Simulation summary

monoclinic ZrO2(-111) hydroxylated to 4.5 bridged OH groups/nm², Br atom (bonded to H, and to Zr of the surface) of intact adsorbed HBr, 0.75 nm⁻² coverage by PBEsol ΔSCF on r2SCAN+rVV10 geometries (remark: not checked against measurements; at best metastable, as a reacted form is lower) => Br 3d5/2 binding energy minus that of Br bonded to H in gaseous HBr -1.07 eV
gaseous tin tetrabromide (SnBr4), Br atom (bonded to Sn; one of 4 alike), molecule in isolation by all-electron r2SCAN ΔSCF on r2SCAN+rVV10 geometries => Br 3d5/2 binding energy minus that of Br bonded to H in gaseous HBr -1.06 eV
OH-terminated m-HfO2(-111) (terminal OH: 2.3 nm⁻², bridging OH: 2.3 nm⁻²), Br atom (bonded to Br, and to Hf of the surface) of intact adsorbed Br2, 0.76 nm⁻² coverage by HSE06 ΔSCF on r2SCAN+rVV10 geometries (remark: not checked against measurements; less sure, as electrons probably drifted into a level that the hole pulls down) => Br 3d5/2 core-level shift with respect to Br bound to another Br in gaseous Br2 -1.78 eV
Ir(111)-(2×2) with 0.25 ML of O in fcc sites, Br atom (bonded to Ir of the surface) of adsorbed atomic Br, 0.98 nm⁻² coverage by RPBE ΔSCF on r2SCAN+rVV10 geometries (remark: not checked against measurements) => BE(Br 3d5/2) + Φ(adsorbate-free surface) − BE(Br 3d5/2, Br bonded to H in HBr gas) -4.37 eV